{"compound": "SnSiC", "space_group": "P-3m1", "system": "-3% axial strain in the [1-100] direction", "method": "SevenNet-0 (machine-learned potential)", "energy relative to the unstrained cell [meV/atom]": 2.918, "uniaxial stress, positive in tension [GPa]": -1.518}
{"compound": "cadmium diphosphide", "space_group": "Pna21", "system": "-0.5% axial strain in the [010] direction", "method": "PET-OMat-S+D3(BJ) (machine-learned potential)", "energy relative to the unstrained cell [meV/atom]": 0.091, "uniaxial stress, positive in tension [GPa]": -0.260}
{"compound": "CdHgS2", "space_group": "P3m1", "system": "-1.2% (0001) biaxial strain", "method": "DFT (LDA)", "energy relative to the unstrained cell [meV/atom]": 2.421, "mean in-plane stress, positive in tension [GPa]": -1.220}
{"compound": "FeSeS", "space_group": "Pmn21", "system": "[010], [001] shear strain component = +1.5%", "method": "vdW-DF-C09", "energy relative to the unstrained cell [meV/atom]": 1.427, "shear stress [GPa]": 2.108}